(2×1)-reconstructed Si(100) surface with each dimer atom capped by a single H, band of the rock of CH3 bonded to N (the 2nd highest in wavenumber of 3 such; 2 modes per cell) at the reacting site after the step Si-H* + HfCp(NMe2)3 → Si-Hf(C5H5)(NMe2)2* + HNMe2, simulation cell of 1.2 nm² by DFT-PBEsol (remark: not checked against measurements; the product may have lower forms) → out-of-plane IR intensity per cell 2.3 km/mol